NbMo5 (C2/m)
functional: r²SCAN+SOC
density of states within about 0.4 eV of the Fermi energy: 0.542 states/eV per atom

CaIn4MnSe8 (R3m), silicon-on-indium substitution (6-fold site), sublattice concentration 1/8
functional: rMS-RPBEl
density of states within about 0.4 eV of the Fermi energy: 0.141 states/eV per atom
spin polarization P close to the Fermi level: 10.68 %
total spin moment per cell: 9.858 Bohr magnetons
maximum site-projected spin moment: 4.322 Bohr magnetons

AgCo2Cu4 (R3m), iron-on-cobalt substitution (site 1 of 2), 12.5% Fe substitution
functional: DFT-PBEsol
density of states within about 0.4 eV of the Fermi energy: 0.710 states/eV per atom
spin polarization P close to the Fermi level: -51.65 %
total spin moment per cell: 13.8 Bohr magnetons
maximum site-projected spin moment: 2.722 Bohr magnetons

Ge9Sn5 (Imm2), aluminum-on-tin substitution (site 3 of 5), sublattice concentration 1/10
functional: rVV10
density of states within about 0.4 eV of the Fermi energy: 0.161 states/eV per atom